Calculated properties

cubic VCoCuGa (space group F-43m); DFT-r2SCAN; formation energy relative to the convex hull 125 meV/atom; cohesive energy per atom 4.15 eV per atom; crystal density 8.37 g/cm3